r2SCAN meta-GGA run on orthorhombic AlLaBa (space group Cmcm) finished: mean Ba Bader volume = 54.8 Å³, mean La Bader volume = 37.7 Å³, mean Al Bader volume = 33.6 Å³
r2SCAN meta-GGA run on tetragonal AgCaBa4 (space group P4/mmm) finished: mean Ba Bader volume = 49.1 Å³, mean Ca Bader volume = 64.3 Å³, mean Ag Bader volume = 44.7 Å³
r2SCAN+rVV10 run on trigonal Au2PuCsSb2 (space group P-3m1) finished: mean Cs Bader volume = 39.7 Å³, mean Pu Bader volume = 21.7 Å³, mean Au Bader volume = 28.3 Å³, mean Sb Bader volume = 32.7 Å³
r2SCAN meta-GGA run on monoclinic UCdLi2Se4 (space group P2/m) finished: mean Li Bader volume = 4.1 Å³, mean Cd Bader volume = 17.8 Å³, mean U Bader volume = 20.5 Å³, mean Se Bader volume = 34.1 Å³
r2SCAN+rVV10 run on monoclinic PtFeTe4 (space group P2/m) finished: mean Fe Bader volume = 12.6 Å³, mean Pt Bader volume = 20.8 Å³, mean Te Bader volume = 28.7 Å³
r2SCAN meta-GGA run on orthorhombic Pu2CuLiS5 (space group Cmc21) finished: mean Li Bader volume = 3.4 Å³, mean Cu Bader volume = 11.7 Å³, mean Pu Bader volume = 18.8 Å³, mean S Bader volume = 23.2 Å³
r2SCAN+rVV10 run on Tl3Sc3NpSe8 (space group R-3m) finished: mean Tl Bader volume = 30.5 Å³, mean Sc Bader volume = 10.9 Å³, mean Np Bader volume = 19.9 Å³, mean Se Bader volume = 33.3 Å³
r2SCAN meta-GGA run on monoclinic UNi2Cs2S4 (space group C2/m) finished: mean Cs Bader volume = 34.4 Å³, mean Ni Bader volume = 12.8 Å³, mean U Bader volume = 19.4 Å³, mean S Bader volume = 26.6 Å³
r2SCAN meta-GGA run on cubic Sn3Ga4Sr11 (space group Fm-3m) finished: mean Sr Bader volume = 26.3 Å³, mean Ga Bader volume = 38.7 Å³, mean Sn Bader volume = 64.6 Å³
r2SCAN meta-GGA run on hexagonal BiCoMg14 (space group P-6m2) finished: mean Co Bader volume = 53.0 Å³, mean Bi Bader volume = 51.1 Å³
r2SCAN+rVV10 run on monoclinic UCu2Br6 (space group C2/c) finished: mean Cu Bader volume = 14.8 Å³, mean U Bader volume = 20.0 Å³, mean Br Bader volume = 35.3 Å³
r2SCAN meta-GGA run on monoclinic TiCrLi2Se4 (space group P2/m) finished: mean Li Bader volume = 3.8 Å³, mean Cr Bader volume = 10.9 Å³, mean Ti Bader volume = 10.4 Å³, mean Se Bader volume = 30.6 Å³
r2SCAN meta-GGA run on Cr3Ni4Rh4 (space group Immm) finished: mean Cr Bader volume = 9.9 Å³, mean Ni Bader volume = 11.2 Å³, mean Rh Bader volume = 15.5 Å³
r2SCAN meta-GGA run on orthorhombic Pu2ZnSrN4 (space group Cmcm) finished: mean Sr Bader volume = 17.8 Å³, mean Zn Bader volume = 10.3 Å³, mean Pu Bader volume = 16.8 Å³, mean N Bader volume = 14.7 Å³
r2SCAN+rVV10 run on orthorhombic UAuBa2S5 (space group Cmc21) finished: mean Ba Bader volume = 25.8 Å³, mean Au Bader volume = 24.0 Å³, mean U Bader volume = 18.9 Å³, mean S Bader volume = 27.5 Å³
r2SCAN meta-GGA run on tetragonal Fe5USi3 (space group P4/mmm) finished: mean U Bader volume = 19.7 Å³, mean Fe Bader volume = 11.6 Å³, mean Si Bader volume = 14.7 Å³
r2SCAN meta-GGA run on CePd3In2 (space group Pnma) finished: mean Ce Bader volume = 20.3 Å³, mean Pd Bader volume = 20.3 Å³, mean In Bader volume = 18.9 Å³
r2SCAN+rVV10 run on CsYb3Se4 (space group P63/mmc) finished: mean Cs Bader volume = 36.3 Å³, mean Yb Bader volume = 16.3 Å³, mean Se Bader volume = 35.2 Å³